DFT results

| Compound | Space group | Case | Theory | Remark | Result |
|---|---|---|---|---|---|
| orthorhombic Ga2InN3 | Cmc2_1, no. 36 | - | HSE06 | - | net magnetization 0.00 Bohr magnetons per atom |
| rhombohedral Mg2TeSe | R3m, no. 160 | - | r2SCAN | - | ρ 3.56 g/cm³; energy above the convex hull of competing phases 31 meV per atom; cohesive energy 3.29 eV atom⁻¹ |
| trigonal HeHf16 | P3m1, no. 156 | spin-restricted | r2SCAN | - | ΔHf 0.19 eV atom⁻¹ |
| tetragonal Pd15MnMg4 | P4/mmm, no. 123 | (100)-oriented surface | r2SCAN | - | specific surface energy 1.59 J m⁻² |
| tetragonal Al8Mn4Sc | I4/mmm, no. 139 | - | r2SCAN | - | rigidity modulus 84 GPa; tensile modulus 197 GPa |
| Cu16Hg7CdGe8S32 | Cm | - | r2SCANh | - | volume per atom 19.9 A^3/atom |
| Ba3CuGa2 | C2/c | (130) surface | r2SCAN | - | WF 2.09 eV |
| orthorhombic InZnAgTe3 | C222_1, no. 20 | - | r2SCAN | - | ΔHf -0.43 eV atom⁻¹ |
| MgMo3S4 | P-1 | - | r2SCAN+rVV10 | - | ρ 5.22 g/cm³; energy above the convex hull of competing phases -9 meV per atom; cohesive energy 4.99 eV atom⁻¹ |
| orthorhombic NiCoU | Imma, no. 74 | - | r2SCAN | - | maximum on-site magnetic moment 1.46 μB; magnetisation μ0M 0.00 T; spin polarization ratio at the Fermi energy (absolute value) 0.00 %; E(lowest non-FM order) − E(FM) -4 meV per magnetic atom |
| LiCuInGaTe4 | I-4 | neutral Te vacancy | r2SCAN+rVV10 | - | change in total supercell magnetisation on introducing a vacancy 0.00 μB |
| cubic Al3Zr3C | Fd-3m, no. 227 | hydrogen in an interstitial position (H_i) | r2SCAN | - | binding energy of an extra hydrogen atom to the host lattice 0.98 eV; change in cell volume induced by one extra hydrogen atom -0.4 Å^3; difference in total cell magnetic moment (with minus without one interstitial H atom) 0.00 μB |
| cubic SnS2 | Fd-3m, no. 227 | oxygen in an interstitial position (O_i) | the study of a defect (r2SCAN, against HSE06's band edges) | - | ΔEf of the defect at midgap under optimal growth conditions for its formation 1.29 eV; formation energy of the interstitial with the Fermi level at midgap, referenced to the pure element -0.78 eV |
| Ba15MgSn8O32 | Cm | - | r2SCANh | - | theoretical fundamental gap including spin–orbit effects 4.23 eV; ρ 6.47 g/cm³; energy above the convex hull of competing phases 48 meV per atom |
| rhombohedral BiLaO3 | R3c, no. 161 | nitrogen in an interstitial position (N_i) | the study of a defect (r2SCAN, against HSE06's band edges) | - | ΔEf of the defect at midgap under optimal growth conditions for its formation 3.98 eV; formation energy of the interstitial with the Fermi level at midgap, referenced to the pure element 2.95 eV |
| triclinic Fe21O23 | P1, no. 1 | - | r2SCAN+U | - | volume per atom 10.4 A^3/atom |
| monoclinic Nb7CoBa8O28 | Cm, no. 8 | - | HSEsol | the magnetic order is undecided | net magnetization 0.09 Bohr magnetons per atom |
| TbPdSn | Pnma | - | r2SCAN | - | ρ 9.62 g/cm³; energy above the convex hull of competing phases 7 meV per atom; DOS at EF 0.45 per eV per atom |
| Sr3Ga2O6 | P21/c | - | HSEsol | - | net magnetization 0.00 Bohr magnetons per atom |
| orthorhombic Pb2SrBaO6 | Pmc2_1, no. 26 | - | r2SCAN+rVV10 | - | theoretical band gap 0.81 eV |
| β-SrCN2 | - | - | r2SCAN | - | net magnetization 0.00 Bohr magnetons per atom |
| monoclinic FeMn4Ge | C2/m, no. 12 | - | r2SCAN | - | ρ 7.16 g/cm³; energy above the convex hull of competing phases 27 meV per atom; cohesive energy 3.66 eV atom⁻¹; DOS at EF 0.37 per eV per atom |
| triclinic Li3MnI6O18 | P-1, no. 2 | - | r2SCAN | - | net magnetization 0.00 Bohr magnetons per atom |
| orthorhombic GaHf | Pbcm, no. 57 | oxygen in an interstitial position (O_i) | r2SCAN | - | binding energy of an extra oxygen atom to the host lattice 3.33 eV; change in cell volume induced by one extra oxygen atom 10.2 Å^3; difference in total cell magnetic moment (with minus without one interstitial O atom) 0.00 μB |